{"formula": "tetragonal AlIn3P4", "sg": "I-42m", "xc": "r2SCAN+rVV10", "mean atomic volume [A^3/atom]": 24}
{"formula": "orthorhombic Mo2Sc5C7", "sg": "Cmmm", "xc": "DFT (r2SCAN)", "mean atomic volume [A^3/atom]": 13}
{"formula": "Ti5CuGa3", "sg": "P63/mcm", "case": "(11-22) surface", "xc": "DFT (r2SCAN)", "E_vac − E_F [eV]": 4.1}
{"formula": "Y3ScO6", "sg": "R-3", "xc": "r2SCAN's bands fitted to HSE06's (with spin-orbit coupling)", "HSE06 band gap of the underlying bands, including spin–orbit coupling [eV]": 6.24}
{"formula": "orthorhombic Pd3MnGe2", "sg": "Pmc2_1", "xc": "DFT (r2SCAN)", "bulk modulus B_0 [GPa]": 134}
{"formula": "orthorhombic Rh2NaO4", "sg": "Pnma", "xc": "Meep, on r2SCAN", "wire-grid polarizer extinction ratio at 248 nm [dB]": 32.5, "WGP transmittance at 248 nm [%]": 45}
{"formula": "tetragonal SnAl2Te", "sg": "I-42d", "case": "temperature: 300, mass of: Al, mass: 69.7", "xc": "Boltzmann equation in the hybrid HSE06, with Al's mass set to 69.7", "wave-like tunneling fraction of κ_L at 300 K from the HSE06 Boltzmann transport equation with one element's atomic mass altered [%]": 1.00, "HSE06-BTE ratio of four-phonon to total scattering for heat-conducting modes at T = 300 K, with the mass of one atomic species altered [%]": 12.0, "50% heat accumulation mean free path Λ_50 at 300 K from the Boltzmann transport equation (HSE06, mass substitution on one element) [nm]": 207.9, "a-axis phonon thermal conductivity κ_ph at T = 300 K from HSE06 Boltzmann transport with one element's mass artificially changed [W m-1 K-1]": 12.33, "BTE-calculated LTC along the b axis at 300 K using the HSE06 hybrid functional with one element assigned a different mass [W m-1 K-1]": 12.33, "c-axis lattice thermal conductivity κ_l at T = 300 K from Boltzmann transport with the HSE06 hybrid functional and a modified mass for one element [W m-1 K-1]": 11.05}
{"formula": "Zr2SnN", "sg": "P63/mmc", "xc": "r2SCAN with the coupling to phonons", "r2SCAN Sommerfeld coefficient [mJ/(mol K²)]": 6.27}
{"formula": "ZrCo3Si2", "sg": "C2/m", "xc": "DFT (r2SCAN)", "mean atomic volume [A^3/atom]": 13}
{"formula": "layered hexagonal MoMgN2", "xc": "DFT (r2SCAN)", "ρ [g/cc]": 6.39, "E_compound − E_competing phases [meV atom⁻¹]": -222, "cohesion energy [eV/atom]": 5.30}
{"formula": "orthorhombic Zn2Mg4La", "sg": "Cmmm", "xc": "DFT (r2SCAN)", "ρ [g/cc]": 3.83, "E_compound − E_competing phases [meV atom⁻¹]": 3, "cohesion energy [eV/atom]": 2.16, "electronic density of states at the Fermi level N(E_F) [per eV per atom]": 0.55}
{"formula": "GaAlTe3", "sg": "Cc", "xc": "HSE06 with spin-orbit coupling", "energy gap E_g from HSE06 with spin-orbit interaction [eV]": 1.25}